Crystal, Space group, System, Theory, Remark, Result
W2GaCuO8, P2, "F_O (site 4 of 4), substitution level 1/16", BLYP, -, M_tot per cell 0.969 μ_B; max. atomic spin moment ms 0.521 μ_B
AlIn5As6, P3m1, "v_As^0 (site 3 of 6), 36-atom simulation cell", DFT (LDA), doubtful, M_tot per cell 0.211 μ_B; max. atomic spin moment ms 0.011 μ_B
Mo4GaSe8, F-43m, "neutral Mo-on-Se antisite (4-fold site), 26-atom cell", DFT-PBEsol, -, M_tot per cell 0.003 μ_B; max. atomic spin moment ms 0.001 μ_B
W2Mo2Se5Te3, P3m1, "V substituting for Mo (site 1 of 2), 1 in 6", PBE+D3(BJ), doubtful, M_tot per cell 0.163 μ_B; max. atomic spin moment ms 0.029 μ_B
clausthalite (PbSe), -, "Pb_i^0, 32-atom simulation cell", DFT-PBEsol, doubtful, M_tot per cell 0.441 μ_B; max. atomic spin moment ms 0.025 μ_B
Al2Ga2InAs5, Imm2, "Fe_Ga (site 2 of 2), substitution level 1/6", DFT-PBE, "doubtful: the moment doesn't fit the electron count, so bands are partly filled on this k-mesh", M_tot per cell 4.791 μ_B; max. atomic spin moment ms 3.307 μ_B
Li4PH, C2/c, "neutral Li vacancy, 24-atom cell", DFT-HSE06, doubtful, M_tot per cell 0.000 μ_B; max. atomic spin moment ms 0.000 μ_B
cristobalite-type BPO4, I-4, "Sn_P, substitution level 1/5", DFT (LDA), -, M_tot per cell 1 μ_B; max. atomic spin moment ms 0.095 μ_B
ordered Sn0.75Si0.25C, P-43m, "v_Si^0, 32-atom simulation cell", DFT-PBEsol, -, M_tot per cell 2 μ_B; max. atomic spin moment ms 0.215 μ_B
In3AlN4, P3m1, "C substituting for N (site 3 of 4), 25% C", WC, doubtful, M_tot per cell 0.210 μ_B; max. atomic spin moment ms 0.114 μ_B
ordered AlSe0.75S0.25, P3m1, "Si_Al (site 2 of 4), substitution level 1/16", PBE+D3(BJ), doubtful, M_tot per cell 0.109 μ_B; max. atomic spin moment ms 0.004 μ_B
AlGa2InO6, R3, "Hg_In, substitution level 1/4", DFT-PBEsol, -, M_tot per cell 0.999 μ_B; max. atomic spin moment ms 0.151 μ_B
GeSi5, Cmc21, "v_Si^0 (site 2 of 5), 36-atom simulation cell", DFT-PBE, "doubtful: the moment doesn't fit the electron count, so bands are partly filled on this k-mesh", M_tot per cell 0.682 μ_B; max. atomic spin moment ms 0.145 μ_B
Al4N3P, Pm, "Si_N (site 1 of 3), +1.5% biaxial strain in the (001) plane (indexed on the ordered cell), 1 in 12", PBE+D3(BJ), "doubtful: the moment doesn't fit the electron count, so bands are partly filled on this k-mesh", M_tot per cell 0.601 μ_B; max. atomic spin moment ms 0.152 μ_B
rutile SnO2, -, "N_O, +2% (001) epitaxial strain, dopant fraction 1/16", DFT (LDA), -, M_tot per cell 1 μ_B; max. atomic spin moment ms 0.850 μ_B
rutile TiO2, P42/mnm, "v_Ti^0, 48-atom simulation cell", RPBE, -, M_tot per cell 2.028 μ_B; max. atomic spin moment ms 0.790 μ_B
GeCS4, I-4, "In substituting for Ge, 1 in 5", DFT-PBEsol, doubtful, M_tot per cell 0.279 μ_B; max. atomic spin moment ms 0.026 μ_B
diamond cubic Si, Fd-3m, "N substituting for Si, 1 in 54", DFT-PBE, doubtful, M_tot per cell 0.247 μ_B; max. atomic spin moment ms 0.017 μ_B
CrCl3, P3212, "neutral Cl vacancy (site 2 of 3), 24-atom cell", rev-vdW-DF2, -, M_tot per cell 19 μ_B; max. atomic spin moment ms 3.188 μ_B
SnZnPAs, Pmm2, "Si_As, doped with 25% silicon", RPBE, doubtful, M_tot per cell 0.157 μ_B; max. atomic spin moment ms 0.022 μ_B
Zn4CdMgO6, P3m1, "v_Zn^0 (site 3 of 4), 36-atom simulation cell", DFT-r2SCAN, "doubtful: the moment doesn't fit the electron count, so bands are partly filled on this k-mesh", M_tot per cell 1.505 μ_B; max. atomic spin moment ms 0.284 μ_B
ordered Mg0.2Zn0.8O, R3m, "N_O (site 4 of 5), doped with 6.67% nitrogen", DFT-PBEsol, -, M_tot per cell 1 μ_B; max. atomic spin moment ms 0.420 μ_B
Ga5P2As3, I-4m2, "neutral Ga vacancy (next to 4 P), 30-atom cell", DFT-PBE, -, M_tot per cell 0.920 μ_B; max. atomic spin moment ms 0.084 μ_B
HfZrSnSe6, P3m1, "As substituting for Se (site 1 of 6), 1 in 24", DFT-r2SCAN, doubtful, M_tot per cell 0.997 μ_B